Simulation summary

* single Co adatom on the Ta_0.75Mn_0.25 top layer of Ta(110): GGA-PBEsol (remark: the adatom is partly embedded, or the surface buckles under it; functionals disagree on its spin; the clean slab's structure differs between functionals; the added element's arrangement is assumed) energy change on exchange with a surface atom 0.033 eV
* Mo/Co(2 ML)/Rh(111) (single adatom, pseudomorphic film): GGA-PBEsol (remark: it's partly embedded in the top layer; functionals disagree on its spin; the added element's arrangement is assumed) energy change on exchange with a surface atom 0.101 eV
* a single W adatom on one layer of pseudomorphic Pt on Ir(111): r²SCAN+rVV10 (remark: the added element's arrangement is assumed) energy change on exchange with a surface atom -3.217 eV
* single Ti atom adsorbed on Cu(110) at a biaxial strain of −1.5%: r²SCAN+rVV10 energy change on exchange with a surface atom -0.197 eV
* Mn adatom on Al(100): r²SCAN+rVV10 energy change on exchange with a surface atom -0.298 eV